Q: What does r2SCAN meta-GGA give for monoclinic Ga1 Ge1 Sr2 (P21/m, monoclinic)?
A: The volume-specific absorption cross-section σ_abs/V of a small sphere in H₂O (400–700 nm) is 14 μm²/μm³ and the volume-specific absorption cross-section σ_abs/V of a small sphere in H₂O (700–1350 nm) is 5.1 μm²/μm³.

Q: What does r2SCAN meta-GGA give for tetragonal As1 La1 Nb1 O1 (P4/nmm, tetragonal)?
A: The main component V_zz of the EFG tensor at O is 1.03 ×10²¹ V/m², the O quadrupolar asymmetry parameter η_Q is 0.00, the magnitude of C_Q(O) is 0.635 MHz and the maximum oxygen nuclear quadrupole resonance (NQR) frequency is 0.190 MHz.